Task: estimate the r2SCAN meta-GGA result for Sc at the (10-11)[1-210] symmetric tilt grain boundary in hcp Ru (most stable site, one solute atom per 0.66 nm²).
Answer: nearest Ru neighbour distance from the Sc solute 2.66 Å, Bader charge of the scandium solute 1.52 e and Voronoi atomic volume of segregated Sc 15.0 Å³